According to OFR2, BaSrRu₂O₆ (space group Imm2) has a net magnetization of 0.39 μB/atom.
At the HISS level, the (111) surface of Co8N (space group Fm-3m) (16.4 Å film) (remark: doubtful: the run may have ended in a false, metastable or unconverged electronic or spin state) shows a net magnetization of 1.61 μB/atom.
According to r²SCAN+rVV10, the (11-20) surface of Pb2TaRuO6 (space group R-3) (8.5 Å film) has a net magnetization of 0.10 μB/atom.
According to r²SCAN+D3(BJ), the (110) surface plane of LiVSi₂O₆ clinopyroxene (space group C2/c) (12.5 Å film) has a net magnetization of 0.20 μB/atom.
According to DFT-PBEsol, the (100) surface of BaVNiAs2 (space group I-4m2) (7.9 Å film) has a net magnetization of 0.20 μB/atom.
According to hybrid DFT (HSE06), a (001) thin film of CoNi₂ (about 10 Å thick) has a net magnetization of 1.20 μB/atom.
According to DFT-PBEsol, a (100) thin film of Ta₆Ru₅Rh (about 12 Å thick ({110} on the underlying tetragonal axes), with Fe for the outermost Ru) has a net magnetization of 0.14 μB/atom.
At the DFT-PBEsol level, the (10-10) surface of MoCo2 (space group P63/mmc) (8.0 Å film) (remark: doubtful) shows a net magnetization of 0.13 μB/atom.